DFT results

Within r2SCAN, Cu3MoZr4 (space group P4/mmm) is found to have an avg. Bader charge (Zr) of 1.21 e, an avg. Bader charge (Mo) of -1.20 e and an avg. Bader charge (Cu) of -1.21 e.

Within r2SCAN+rVV10, In3SbTe2 (space group Immm) is found to have an avg. Bader charge (In) of 0.64 e, an avg. Bader charge (Sb) of -0.53 e and an avg. Bader charge (Te) of -0.69 e.

Within r2SCAN, Ta4ZnC2As (space group P-6m2) is found to have an avg. Bader charge (Ta) of 1.48 e, an avg. Bader charge (Zn) of -0.67 e, an avg. Bader charge (C) of -2.04 e and an avg. Bader charge (As) of -1.20 e.

Ce5CmN6 (space group C2/m) was studied in r2SCAN, where its avg. Bader charge (Ce) equals 1.77 e, its average Bader charge of Cm equals 1.68 e and its avg. Bader charge (N) equals -1.76 e.

Within r2SCAN, HfIrPdZr (space group F-43m) is found to have an avg. Bader charge (Hf) of 1.67 e, an avg. Bader charge (Zr) of 1.66 e, an avg. Bader charge (Ir) of -2.14 e and an avg. Bader charge (Pd) of -1.19 e.

Within r2SCAN, Tl2Au4S3 (space group Pmmn) is found to have an avg. Bader charge (Tl) of 0.59 e, an avg. Bader charge (Au) of 0.08 e and an avg. Bader charge (S) of -0.50 e.

Cs4WF10 (space group I4) was studied in r2SCAN, where its avg. Bader charge (Cs) equals 0.92 e, its avg. Bader charge (W) equals 3.50 e and its avg. Bader charge (F) equals -0.72 e.

LaMnO6SrTi (space group P2/c) was studied in r2SCAN+U, where its avg. Bader charge (Sr) equals 1.62 e, its avg. Bader charge (La) equals 2.16 e, its avg. Bader charge (Mn) equals 1.80 e, its avg. Bader charge (Ti) equals 2.37 e and its avg. Bader charge (O) equals -1.32 e.

Within r2SCAN, RuRh5Al6 (space group Immm) is found to have an avg. Bader charge (Ru) of -2.31 e, an avg. Bader charge (Rh) of -2.06 e and an avg. Bader charge (Al) of 2.10 e.

BaNiS3Sc (space group P-1) was studied in r2SCAN, where its avg. Bader charge (Ba) equals 1.46 e, its avg. Bader charge (Ni) equals 0.42 e, its avg. Bader charge (Sc) equals 1.86 e and its avg. Bader charge (S) equals -1.25 e.

Within r2SCAN, Fe2Se4V (space group Cm) is found to have an avg. Bader charge (Fe) of 1.04 e, an avg. Bader charge (V) of 1.34 e and an avg. Bader charge (Se) of -0.85 e.

Within r2SCAN, AgAuLa2Rh (space group P21/m) is found to have an avg. Bader charge (La) of 1.41 e, an avg. Bader charge (Rh) of -1.18 e, an avg. Bader charge (Ag) of -0.38 e and an avg. Bader charge (Au) of -1.25 e.

CoGa5Li (space group P4/mmm) was studied in r2SCAN, where its avg. Bader charge (Li) equals 0.87 e, its avg. Bader charge (Co) equals -0.59 e and its avg. Bader charge (Ga) equals -0.06 e.

Within r2SCAN, Al3Ge4Pr2 (space group Cmce) is found to have an avg. Bader charge (Pr) of 1.44 e, an avg. Bader charge (Al) of 1.35 e and an avg. Bader charge (Ge) of -1.74 e.

LiNiInF6 (space group P42nm) was studied in r2SCAN+U, where its avg. Bader charge (Li) equals 0.92 e, its avg. Bader charge (Ni) equals 1.51 e, its avg. Bader charge (In) equals 2.21 e and its avg. Bader charge (F) equals -0.77 e.

Rh5ScY4 (space group P4/mmm) was studied in r2SCAN, where its avg. Bader charge (Y) equals 1.60 e, its avg. Bader charge (Sc) equals 1.59 e and its avg. Bader charge (Rh) equals -1.60 e.